Calculated properties

| compound | system | method | remark | ¹¹⁵In quadrupole coupling C_Q (eQV_zz/h) [MHz] |
|---|---|---|---|---|
| amorphous ternary oxide containing indium and gallium in a mole ratio of 3 to 1 | In atom (bonded to 5 O at 2.04 to 2.57 Å), no defects, quench #4 | HSE06 on r2SCAN geometries | such values missed their lab check, which had only other elements; a learned potential made the glass; the sign means little, as η is near 1 | 373 |